Computed values

| Formula | Symmetry | System | Functional | Result |
|---|---|---|---|---|
| intermetallic LaRuAl3 | Pm-3m, no. 221 | - | revTPSS | calculated band gap 0.00 eV |
| intermetallic Ca4NiCo3 | Pmm2, no. 25 | - | LDA | magnetic moment 0.27 μB/atom |
| BaSrNi2Zn2Si2Ge2 | C222 | 1 + 1 superlattice | HSE06 | calculated band gap 0.00 eV |
| TaNbS4 (tantalum niobium sulfide) | P3m1, no. 156 | 2 + 2 superlattice | rVV10 | formation energy -1.16 eV/atom |